hafnium platinum sulfide (HfPtS4) (P2/m, #10), (100) in-plane biaxial strain of +2% / PET-MAD-S 1.6+D3(BJ) (machine-learned potential) / strain energy: 6.715 meV atom⁻¹ / direction-averaged in-plane stress σip (positive for tension): 2.606 GPa
lanthanum yttrium oxide (LaYO3) (P-3m1, #164), (10-10) in-plane biaxial strain of -0.5% / DFT-PBEsol / atomic volume: 15 Å^3/atom